Computed values

Calculations on ordered InP0.25Sb0.75 [Pmm2] with PET-OMAD-S (machine-learned potential) yield an elastic Debye temperature of 201.4 K.

Calculations on AIS [Ama2] with DFT (PBEsol) yield an energy of formation of -0.39 eV per atom.

Calculations on Ba3S4Te3Zr2 [I4mm] with DFT (r2SCAN) yield a calculated band gap of 0.00 eV.

With rev-vdW-DF2, we obtain for AsBiGePb [R3m] an energy of formation of 0.06 eV per atom.